Within r2SCAN+rVV10, polar orthorhombic HfO2 (space group 29) with a cation-site Ce fraction of 25% (fully relaxed, one Hf24Ce8O64 SQS, uniform switching through the tetragonal P4_2/nmc structure) (remark: the tetragonal structure is distorted) is found to have a mean displacement of the anion sublattice relative to the cation sublattice of 0.474 Å and an average dynamical charge per anion along the switching path of -1.92 e.
Within r2SCAN+rVV10, polar orthorhombic Hf0.5Zr0.5O2 (space group 29) with a cation-site Ge fraction of 6.25% (uniform switching with polar-spacer interchange, (111) film, ε_biax = -2%, one quasirandom Hf15Zr15Ge2O64 cell) is found to have a mean displacement of the anion sublattice relative to the cation sublattice of 0.503 Å and an average dynamical charge per anion along the switching path of -1.94 e.
ZrO2 (polar orthorhombic, No. 29) doped with Y and Nb on 12.5% and 12.5% of the cation sites respectively (unstressed, one Zr24Y4Nb4O64 SQS, uniform polarization inversion, SA-type oxygen displacement across the cation planes, Pbcm structure on the path) was studied in r2SCAN+rVV10, where its mean displacement of the anion sublattice relative to the cation sublattice equals 0.710 Å and its average dynamical charge per anion along the switching path equals -2.01 e.
Within r2SCAN+rVV10, polar orthorhombic (Pca21) HfO2 with Sr on 3.12% of the cation sites and compensating vacancies on 1.56% of the O sites ((111) film at +2% biaxial strain, one quasi-random Hf31SrO63 cell, uniform polarization reversal with the polar and spacer layers swapping roles) is found to have a mean displacement of the anion sublattice relative to the cation sublattice of 0.505 Å and an average dynamical charge per anion along the switching path of -1.94 e.
Within r2SCAN+rVV10, polar orthorhombic Hf0.5Zr0.5O2 (space group Pca2₁) (ε = +3% (biaxial), (001) film, Hf16Zr16O64 SQS supercell, uniform P reversal, oxygen moving across the cation planes via a Pbcm structure) is found to have a mean displacement of the anion sublattice relative to the cation sublattice of 0.755 Å and an average dynamical charge per anion along the switching path of -2.12 e.
the polar Pca2₁ phase of HfO2 with 6.25 cat.% Al and compensating vacancies on 1.56% of O sites, the Al filling adjacent cation planes perpendicular to b in turn (polarization flipped uniformly in a stress-free Hf30Al2O63 cell, Pbcm route with oxygen moving to the other side of the cation planes) was studied in r2SCAN+rVV10, where its mean displacement of the anion sublattice relative to the cation sublattice equals 0.770 Å and its average dynamical charge per anion along the switching path equals -2.02 e.
HfO2 (polar orthorhombic, No. 29) doped with In and Ta on 3.12% and 3.12% of the cation sites respectively (unstressed, one Hf30InTaO64 SQS, uniform polarization inversion, SA-type oxygen displacement across the cation planes, Pbcm structure on the path) was studied in r2SCAN+rVV10, where its mean displacement of the anion sublattice relative to the cation sublattice equals 0.690 Å and its average dynamical charge per anion along the switching path equals -2.04 e.
Within r2SCAN+rVV10, polar orthorhombic (Pca21) HfO2 with Mg on 3.12% of the cation sites and compensating vacancies on 1.56% of the O sites ((001) film at -3% biaxial strain, one quasi-random Hf31MgO63 cell, uniform polarization reversal with oxygen crossing the cation planes, through Pbcm) is found to have a mean displacement of the anion sublattice relative to the cation sublattice of 0.680 Å and an average dynamical charge per anion along the switching path of -1.93 e.